First-principles data

titanium(IV) oxide-II, Ag_Ti defect, 1 in 8
functional: r²SCAN
substitution energy: 11.59 eV

D022 Pd3Ta, Y_Pd defect (site 2 of 2), 1 in 27
functional: vdW-DF3-opt1
remark: doubtful: it includes the strain energy of another functional's geometry
substitution energy: 1.72 eV